Calculated properties

1. rhodium silicide (space group #62), randomly distributed C interstitials, c = 6.0/100 per lattice site: DFT-PBEsol (remark: the interstitials may not be on their most stable site; a cell changed shape, which a film might not allow) typical nearest-neighbor distance d(C–C) 4.25 Å, typical d_NN(C→Rh) 1.96 Å, typical d_NN(C→Si) 1.87 Å, typical nearest-neighbor distance d(Rh–Rh) 2.81 Å, typical d_NN(Rh→Si) 2.37 Å, typical nearest-neighbor distance d(Si–Si) 2.68 Å